Relaxed structures from a DFT study of Ti(N(CH3)2)2Cl adsorbed on Si/Ti-terminated C54-TiSi2(131) (axes a < b < c)

They can include metastable forms and reference structures, such as a clean host or a free molecule. Learned potentials proposed many of the starting structures, and made any amorphous part.

A slab (C4ClH12N2Si48Ti25), relaxed in rev-vdW-DF2 with the first 36 atoms held:
92
Lattice="11.2998 0 0 -0.3276 9.7828 0 0 0 25" pbc="T T F"
Ti 2.534 0.134 6.02
Si -0.004 1.211 6
Si 8.731 2.317 6.04
Ti 6.192 3.394 6.02
Si 3.653 4.472 6
Si 1.088 5.578 6.04
Ti 9.849 6.655 6.02
Si 7.311 7.733 6
Si 4.746 8.839 6.04
Si 6.667 0.95 6.575
Si 4.103 2.057 6.615
Ti 1.564 3.134 6.596
Si 10.325 4.211 6.575
Si 7.76 5.317 6.615
Ti 5.221 6.395 6.596
Si 2.682 7.472 6.575
Si 0.117 8.578 6.615
Ti 8.879 9.656 6.596
Si 4.083 0.167 8.302
Si 1.518 1.274 8.342
Ti 10.279 2.351 8.322
Si 7.74 3.428 8.302
Si 5.175 4.535 8.342
Ti 2.636 5.612 8.322
Si 0.098 6.689 8.302
Si 8.832 7.796 8.342
Ti 6.294 8.873 8.322
Si 8.189 1.013 8.918
Ti 5.651 2.09 8.898
Si 3.112 3.168 8.878
Si 0.547 4.274 8.918
Ti 9.308 5.351 8.898
Si 6.769 6.428 8.878
Si 4.204 7.535 8.918
Ti 1.666 8.612 8.898
Si 10.427 9.69 8.878
Si 0.507 2.396 10.626
Si 4.174 5.642 10.618
Si 7.835 8.897 10.609
Si 5.608 0.241 10.653
Ti 3.045 1.34 10.691
Si 9.249 3.521 10.685
Ti 6.712 4.588 10.658
Si 1.61 6.786 10.694
Ti 10.361 7.854 10.687
Ti 9.721 1.036 11.179
Si 7.219 2.139 11.188
Ti 2.091 4.302 11.226
Si 10.886 5.41 11.173
Ti 5.753 7.553 11.194
Si 3.24 8.68 11.208
Si 4.628 3.251 11.305
Si 8.264 6.517 11.28
Si 0.633 9.778 11.271
Ti 7.143 0.249 12.854
Si 4.685 1.28 12.915
Ti 10.771 3.554 12.892
Si 8.326 4.532 12.883
Ti 3.147 6.803 12.891
Si 0.7 7.84 12.949
Si 1.982 2.502 13.04
Si 5.637 5.727 12.971
Si 9.287 8.995 12.98
Si 11.205 1.072 13.4
Ti 9.862 6.524 13.439
Si 8.764 2.063 13.501
Si 3.601 4.352 13.522
Si 1.058 5.41 13.5
Si 7.278 7.554 13.503
Si 4.803 8.589 13.48
Ti 2.566 0.077 13.611
Ti 6.192 3.219 13.6
Ti 3.765 2.39 15.239
N 5.779 2.849 15.631
N 2.798 0.549 15.664
H 6.34 0.801 15.8
H 0.866 1.445 15.914
H 5.531 4.96 15.894
H 4.315 9.314 16.045
H 0.622 9.494 16.347
C 1.496 0.672 16.371
C 6.44 1.746 16.354
C 6.058 4.115 16.357
H 7.144 4.326 16.353
H 7.522 1.946 16.455
C 3.34 9.489 16.516
H 2.877 8.498 16.677
Cl 2.892 3.522 16.997
H 1.667 0.954 17.424
H 6.014 1.625 17.369
H 5.718 4.037 17.404
H 3.813 0.176 17.508

A slab (C4ClH12N2Si48Ti25), relaxed in rev-vdW-DF2 with the first 36 atoms held:
92
Lattice="11.2998 0 0 -0.3276 9.7828 0 0 0 25" pbc="T T F"
Ti 2.534 0.134 6.02
Si -0.004 1.211 6
Si 8.731 2.317 6.04
Ti 6.192 3.394 6.02
Si 3.653 4.472 6
Si 1.088 5.578 6.04
Ti 9.849 6.655 6.02
Si 7.311 7.733 6
Si 4.746 8.839 6.04
Si 6.667 0.95 6.575
Si 4.103 2.057 6.615
Ti 1.564 3.134 6.596
Si 10.325 4.211 6.575
Si 7.76 5.317 6.615
Ti 5.221 6.395 6.596
Si 2.682 7.472 6.575
Si 0.117 8.578 6.615
Ti 8.879 9.656 6.596
Si 4.083 0.167 8.302
Si 1.518 1.274 8.342
Ti 10.279 2.351 8.322
Si 7.74 3.428 8.302
Si 5.175 4.535 8.342
Ti 2.636 5.612 8.322
Si 0.098 6.689 8.302
Si 8.832 7.796 8.342
Ti 6.294 8.873 8.322
Si 8.189 1.013 8.918
Ti 5.651 2.09 8.898
Si 3.112 3.168 8.878
Si 0.547 4.274 8.918
Ti 9.308 5.351 8.898
Si 6.769 6.428 8.878
Si 4.204 7.535 8.918
Ti 1.666 8.612 8.898
Si 10.427 9.69 8.878
Si 0.506 2.393 10.625
Si 4.174 5.643 10.614
Si 7.837 8.902 10.613
Si 5.608 0.244 10.66
Ti 3.042 1.338 10.698
Si 9.246 3.52 10.684
Ti 6.713 4.589 10.658
Si 1.608 6.785 10.689
Ti 10.36 7.853 10.685
Ti 9.723 1.04 11.196
Si 7.217 2.143 11.195
Ti 2.088 4.3 11.219
Si 10.882 5.408 11.17
Ti 5.755 7.554 11.191
Si 3.242 8.677 11.2
Si 0.95 0.002 11.285
Si 4.63 3.25 11.303
Si 8.264 6.518 11.279
Ti 7.142 0.253 12.861
Si 4.681 1.28 12.902
Ti 10.776 3.548 12.887
Si 8.325 4.531 12.888
Ti 3.149 6.808 12.884
Si 0.7 7.831 12.931
Si 1.989 2.488 13.039
Si 5.641 5.738 12.978
Si 9.294 8.997 12.986
Ti 9.864 6.521 13.436
Si 11.218 1.067 13.464
Si 8.761 2.069 13.512
Si 3.614 4.362 13.481
Si 1.058 5.409 13.485
Si 7.284 7.558 13.502
Si 4.814 8.578 13.498
Ti 2.566 0.048 13.551
Ti 6.185 3.219 13.606
Ti 3.721 2.523 15.276
N 5.763 2.785 15.631
H 5.766 0.656 15.785
H 6.127 4.88 15.832
Cl 2.848 0.347 15.923
H 7.273 1.438 16.296
C 6.171 1.536 16.308
C 6.33 3.935 16.363
H 0.659 4.028 16.426
H 1.061 2.293 16.501
N 2.732 3.606 16.508
H 7.425 3.824 16.459
H 2.357 5.686 16.495
H 4.073 5.245 16.616
C 1.354 3.286 16.865
C 3.065 4.955 16.936
H 5.825 1.522 17.359
H 5.904 4.011 17.381
H 1.23 3.307 17.965
H 3.005 5.04 18.038

A slab (C4ClH12N2Si48Ti25), relaxed in rev-vdW-DF2 with the first 36 atoms held:
92
Lattice="11.2998 0 0 -0.3276 9.7828 0 0 0 25" pbc="T T F"
Ti 2.534 0.134 6.02
Si -0.004 1.211 6
Si 8.731 2.317 6.04
Ti 6.192 3.394 6.02
Si 3.653 4.472 6
Si 1.088 5.578 6.04
Ti 9.849 6.655 6.02
Si 7.311 7.733 6
Si 4.746 8.839 6.04
Si 6.667 0.95 6.575
Si 4.103 2.057 6.615
Ti 1.564 3.134 6.596
Si 10.325 4.211 6.575
Si 7.76 5.317 6.615
Ti 5.221 6.395 6.596
Si 2.682 7.472 6.575
Si 0.117 8.578 6.615
Ti 8.879 9.656 6.596
Si 4.083 0.167 8.302
Si 1.518 1.274 8.342
Ti 10.279 2.351 8.322
Si 7.74 3.428 8.302
Si 5.175 4.535 8.342
Ti 2.636 5.612 8.322
Si 0.098 6.689 8.302
Si 8.832 7.796 8.342
Ti 6.294 8.873 8.322
Si 8.189 1.013 8.918
Ti 5.651 2.09 8.898
Si 3.112 3.168 8.878
Si 0.547 4.274 8.918
Ti 9.308 5.351 8.898
Si 6.769 6.428 8.878
Si 4.204 7.535 8.918
Ti 1.666 8.612 8.898
Si 10.427 9.69 8.878
Si 0.518 2.382 10.618
Si 4.177 5.642 10.613
Si 7.824 8.917 10.628
Si 5.59 0.257 10.683
Ti 3.056 1.327 10.658
Si 9.25 3.523 10.688
Ti 6.701 4.595 10.686
Si 1.621 6.766 10.659
Ti 10.357 7.862 10.7
Ti 9.736 1.038 11.225
Si 7.224 2.147 11.164
Ti 2.096 4.293 11.195
Si 10.882 5.416 11.202
Ti 5.741 7.561 11.185
Si 3.234 8.662 11.19
Si 4.604 3.259 11.278
Si 8.268 6.523 11.277
Si 0.643 9.776 11.309
Ti 7.115 0.287 12.885
Si 4.667 1.276 12.883
Ti 10.79 3.545 12.883
Si 8.337 4.585 12.936
Ti 3.154 6.777 12.861
Si 0.69 7.817 12.907
Si 1.981 2.472 12.982
Si 5.635 5.745 12.987
Si 9.308 9.027 13.066
Si 8.679 2.158 13.446
Ti 6.203 3.266 13.432
Si -0.025 1.098 13.532
Si 3.625 4.296 13.499
Si 1.151 5.319 13.5
Ti 9.878 6.574 13.54
Si 7.236 7.594 13.458
Si 4.788 8.581 13.496
Ti 2.216 9.736 13.6
Ti -0.197 9.031 15.328
N 1.861 9.293 15.637
H 2.003 7.169 15.771
H 2.296 1.623 15.909
H 9.851 2.25 15.904
Cl 10.131 6.879 15.913
H 3.488 8.036 16.209
C 2.385 8.071 16.276
C 2.664 0.698 16.378
H 3.769 0.726 16.398
N 10.68 0.453 16.586
C 10.005 1.703 16.843
H 9.018 1.535 17.316
H 2.103 8.026 17.347
H 2.309 0.682 17.425
H 10.602 2.339 17.527
H -0.032 8.626 17.663
C 10.656 9.535 17.834
H 9.737 9.192 18.344
H 0.259 0.397 18.526

A slab (C4ClH12N2Si48Ti25), relaxed in rev-vdW-DF2 with the first 36 atoms held:
92
Lattice="11.2998 0 0 -0.3276 9.7828 0 0 0 25" pbc="T T F"
Ti 2.534 0.134 6.02
Si -0.004 1.211 6
Si 8.731 2.317 6.04
Ti 6.192 3.394 6.02
Si 3.653 4.472 6
Si 1.088 5.578 6.04
Ti 9.849 6.655 6.02
Si 7.311 7.733 6
Si 4.746 8.839 6.04
Si 6.667 0.95 6.575
Si 4.103 2.057 6.615
Ti 1.564 3.134 6.596
Si 10.325 4.211 6.575
Si 7.76 5.317 6.615
Ti 5.221 6.395 6.596
Si 2.682 7.472 6.575
Si 0.117 8.578 6.615
Ti 8.879 9.656 6.596
Si 4.083 0.167 8.302
Si 1.518 1.274 8.342
Ti 10.279 2.351 8.322
Si 7.74 3.428 8.302
Si 5.175 4.535 8.342
Ti 2.636 5.612 8.322
Si 0.098 6.689 8.302
Si 8.832 7.796 8.342
Ti 6.294 8.873 8.322
Si 8.189 1.013 8.918
Ti 5.651 2.09 8.898
Si 3.112 3.168 8.878
Si 0.547 4.274 8.918
Ti 9.308 5.351 8.898
Si 6.769 6.428 8.878
Si 4.204 7.535 8.918
Ti 1.666 8.612 8.898
Si 10.427 9.69 8.878
Si 0.515 2.374 10.626
Si 4.174 5.654 10.62
Si 7.846 8.921 10.62
Si 5.596 0.267 10.69
Ti 3.051 1.326 10.671
Si 9.264 3.498 10.662
Ti 6.704 4.595 10.663
Si 1.608 6.779 10.687
Ti 10.373 7.845 10.661
Si 7.225 2.163 11.218
Ti 2.103 4.292 11.176
Si 10.877 5.395 11.196
Ti 5.747 7.58 11.175
Si 3.243 8.668 11.174
Ti 9.725 1.042 11.294
Si 4.607 3.266 11.299
Si 8.282 6.533 11.265
Si 0.625 9.773 11.292
Si 8.302 4.561 12.783
Ti 7.149 0.265 12.882
Si 4.679 1.286 12.911
Ti 10.781 3.502 12.89
Si 5.591 5.745 12.922
Ti 3.134 6.808 12.88
Si 0.674 7.766 12.936
Si 1.983 2.47 12.96
Si 9.297 8.915 13.003
Si 1.128 5.311 13.445
Si 7.2 7.563 13.436
Ti 2.23 9.766 13.442
Si 0.049 0.995 13.477
Si 3.583 4.323 13.502
Si 4.769 8.629 13.53
Si 8.743 2.112 13.575
Ti 6.202 3.314 13.579
Ti 9.846 6.43 13.623
Ti 8.594 4.085 15.265
N 6.545 3.789 15.597
N 9.564 5.94 15.675
H 6.495 1.654 15.761
H 6.181 5.875 15.79
H 0.109 4.891 16.009
H 7.831 7.16 15.986
H 5.021 2.502 16.346
C 6.124 2.547 16.29
C 5.97 4.936 16.32
H 4.87 4.835 16.375
C 10.839 5.732 16.422
H 0.167 6.639 16.367
C 8.77 6.894 16.487
H 9.339 7.829 16.641
Cl 9.311 2.945 17.095
H 6.54 2.515 17.312
H 6.365 4.992 17.352
H 10.621 5.517 17.481
H 8.546 6.469 17.484

A slab (C4ClH12N2Si48Ti25), relaxed in rev-vdW-DF2 with the first 36 atoms held:
92
Lattice="11.2998 0 0 -0.3276 9.7828 0 0 0 25" pbc="T T F"
Ti 2.534 0.134 6.02
Si -0.004 1.211 6
Si 8.731 2.317 6.04
Ti 6.192 3.394 6.02
Si 3.653 4.472 6
Si 1.088 5.578 6.04
Ti 9.849 6.655 6.02
Si 7.311 7.733 6
Si 4.746 8.839 6.04
Si 6.667 0.95 6.575
Si 4.103 2.057 6.615
Ti 1.564 3.134 6.596
Si 10.325 4.211 6.575
Si 7.76 5.317 6.615
Ti 5.221 6.395 6.596
Si 2.682 7.472 6.575
Si 0.117 8.578 6.615
Ti 8.879 9.656 6.596
Si 4.083 0.167 8.302
Si 1.518 1.274 8.342
Ti 10.279 2.351 8.322
Si 7.74 3.428 8.302
Si 5.175 4.535 8.342
Ti 2.636 5.612 8.322
Si 0.098 6.689 8.302
Si 8.832 7.796 8.342
Ti 6.294 8.873 8.322
Si 8.189 1.013 8.918
Ti 5.651 2.09 8.898
Si 3.112 3.168 8.878
Si 0.547 4.274 8.918
Ti 9.308 5.351 8.898
Si 6.769 6.428 8.878
Si 4.204 7.535 8.918
Ti 1.666 8.612 8.898
Si 10.427 9.69 8.878
Si 0.517 2.393 10.622
Si 4.177 5.661 10.598
Si 5.616 0.235 10.684
Ti 3.053 1.34 10.658
Si 9.249 3.504 10.681
Ti 6.712 4.57 10.658
Si 1.594 6.784 10.681
Ti 10.376 7.857 10.675
Si 7.841 8.908 10.659
Ti 9.748 1.035 11.201
Si 7.21 2.108 11.222
Si 4.613 3.295 11.24
Ti 2.082 4.322 11.177
Si 10.88 5.404 11.163
Si 8.295 6.487 11.212
Si 3.216 8.68 11.178
Si 0.957 0.013 11.309
Ti 5.745 7.553 11.281
Si 4.623 1.378 12.773
Ti 3.137 6.759 12.844
Si 1.953 2.489 12.939
Ti 10.786 3.553 12.872
Si 8.316 4.545 12.944
Si 0.71 7.826 12.927
Si 5.602 5.649 12.963
Si 9.376 8.998 12.981
Ti 7.138 0.224 13.1
Si 7.441 7.423 13.315
Si 8.745 2.143 13.424
Ti 9.889 6.507 13.425
Si 4.623 8.671 13.373
Si 11.251 1.106 13.534
Si 3.517 4.318 13.472
Si 1.097 5.375 13.52
Ti 2.568 0.058 13.603
Ti 6.176 3.237 13.554
Ti 5.086 0.758 15.094
N 6.642 9.735 15.452
H 5.685 7.81 15.582
N 3.081 0.391 15.658
H 2.768 2.494 15.835
Cl 5.76 2.929 15.931
H 2.82 8.061 15.928
H 8.161 1.654 15.954
H 7.375 7.846 16.146
C 6.431 8.426 16.107
H 8.949 0.078 16.215
C 7.989 0.625 16.284
C 2.537 1.565 16.376
H 1.437 1.491 16.461
C 2.47 8.962 16.453
H 1.385 8.858 16.637
H 6.094 8.558 17.158
H 7.687 0.641 17.351
H 2.957 1.635 17.399
H 2.968 9.006 17.443
